We ran HSE12s on NbVSe5 [C2, #5] (remark: doubtful: the cell and its end members may not have kept one structure) and found that its energy of mixing from Nb2Se5 and V2Se5 in the C2/c structure is 236.7 meV/atom.